β-Si3N4 (0001) surface with NH2 and NH densities of 6.0 and 6.0 nm⁻², respectively, reaction N-H* + ZnEt2 → N-ZnEt* + C2H6 (first ligand exchange), 1.50 nm² supercell / transition-state theory on rev-vdW-DF2//r2SCAN+rVV10 (remark: r2SCAN+rVV10 missed its lab check on barriers) / common logarithm of the rate constant in s⁻¹ for the adsorbed reactant to cross the barrier at 300 °C: 2.7 / common logarithm of the rate constant in s⁻¹ for the adsorbed reactant to cross the barrier at 400 °C: 4.2
alpha-quartz silicon dioxide, defect pair of Ge at the Si position and Al at the Si position, charge 0, spin 1/2, about C1 symmetry, nucleus: Si with 4 O at 1.59 to 1.62 Å, 3.5 Å from the atom with the most spin / r2SCAN on HSE06 geometries (remark: HSE06, which gave the structure, may spread the hole too far; the isotropic part lacks core polarization) / isotropic part of the ²⁹Si hyperfine tensor: 4.35 MHz / silicon-29 dipolar hyperfine coupling constant (A∥ − A_iso)/2: -0.30 MHz
substrate-free ultrathin HfO2 film (polar orthorhombic Pmn21 parent phase, (011) orientation, 5 cation layers), indexed on a 3.4 × 5.1 × 3.8 Å cell, with 1 × (OH⁻ added on the positive face and H⁺ added on the negative face) per 43 Å² cell, faces named by its polarization as cut / r2SCAN on r2SCAN+rVV10 geometries (remark: not checked against measurements) / relative energy of the parent bulk polymorph, referenced to bulk monoclinic P21/c: 125.0 meV per cation
reaction Mo(PhEt)* → Mo* + PhEt* on Mo(111), PhEt: ethylbenzene / r2SCAN+rVV10//rev-vdW-DF2 (remark: the same calculation in rev-vdW-DF2 missed its lab check; no saddle, as the path falls straight to the products) / Ea along the proposed path (from the adsorbed reactant): 0.69 eV
polar orthorhombic (Pca21) HfO2 with Y on 6.25% of the cation sites, Sc on 6.25% of the cation sites and compensating vacancies on 3.12% of the O sites, stress-free, one quasi-random Hf28Y2Sc2O62 cell / DFT-HSE06 (remark: not checked against measurements) / unit-cell dimension a: 5.245 Å / b-axis lattice constant: 5.049 Å / c-axis length: 5.101 Å
perovskite-type KNbO3, (001) epilayer with -1% biaxial strain, sp. gr. P4mm / DFT (LDA) (remark: not checked against measurements; functionals give different space groups) / deformation energy vs. the unstressed lattice: 7.4 meV per formula unit / ½(σ11 + σ22) in the film plane (positive when tensile): -2.4 GPa
TaF5 + SiCl3 → TaF4 + SiCl3F reaction with all species adsorbed on Si-terminated TaSi2(10-12) / rev-vdW-DF2 (remark: this method missed its lab check; further bonds break past the saddle) / E_act vs. separately adsorbed reactants: 0.92 eV
reaction Ir(EtCp)* → Ir(cyclo[C(CHCH3)CHCHCHCH])* + H* on Ir(111) / r2SCAN+rVV10//rev-vdW-DF2 (remark: the same calculation in rev-vdW-DF2 missed its lab check) / Ea from the adsorbed reactant: 0.83 eV